When a Te-for-O substitution in baddeleyite (zirconium oxide) (charge -1, spin 1/2, on the O site with 3 Zr at a mean 2.09 Å, about C1 symmetry, nucleus: Zr with 7 O at 2.06 to 2.26 Å, 3.22 Å from the atom with the most spin) is calculated with PBEsol on HSE06 geometries (remark: hardly checked against measurements for such a metal; the orbital term is left out, and may be large; the isotropic part lacks core polarization), the Zr-91 spin-dipolar hyperfine constant A_dip (A∥ = A_iso + 2A_dip) is -1.55 MHz.